First-principles data

At the r2SCAN+rVV10 level, Bi<sub>2</sub>Ir<sub>2</sub>O<sub>7</sub> (100) covered by TiSi<sub>2</sub> (010) (Cmcm) shows a work of separation (WoS) of 2.76 J/m2, a minimum distance across the interface d<sub>min</sub> of 1.76 Å and a Φ(film) − Φ(substrate) of -0.664 eV. At the r2SCAN with HSE06 band edges level, Tc3Sc on amorphous Al2O3 (remark: a learned potential made the glass; doubtful) shows a p-SBH of 4.53 eV. According to r2SCAN+rVV10 with HSE06 band edges, MoSe2 on ZrSe2 has a conduction band offset (top layer relative to the bottom layer) of 1.05 eV. At the r²SCAN level, B1 NbC shows a r²SCAN work of adhesion W<sub>ad</sub> with GaN(10−10) of 1.10 J/m2, an interface energy with GaN(10−10) (r2SCAN) of 2.32 J/m2 and a wetting ratio on GaN(10−10) (r2SCAN) of 0.35.